crystal; case; theory; remark; result
near-interface O vacancy with 2 N substituted for 2 O beside it, for amorphous SiO2 on amorphous InGaZnO4; 1.3 Å into the amorphous InGaZnO4 from interface 1; TASK; "one site in one model; one charge is only metastable; the glass itself may hold the carrier; the same calculation in HSE06 missed its lab check"; "trap energy E_T − E_V for the 0/-1 transition, with respect to the a-InGaZnO4 valence band 3.23 eV; trap energy E_T − E_V for the 0/-2 transition, with respect to the a-InGaZnO4 valence band 2.88 eV; trap energy E_T − E_V for the -1/-2 transition, with respect to the a-InGaZnO4 valence band 2.53 eV"
near-interfacial V_O defect with one N atom added, a-Al2O3 on a-InGaZnO4; 2.0 Å into the amorphous Al2O3 from interface 2; HSE; "one site in one model; the glass itself may hold the carrier; its depth differs with its charge; this method missed its lab check"; "trap energy E_T − E_V for the +3/+2 transition, with respect to the a-InGaZnO4 valence band 0.52 eV; trap energy E_T − E_V for the +1/0 transition, with respect to the a-InGaZnO4 valence band 1.95 eV"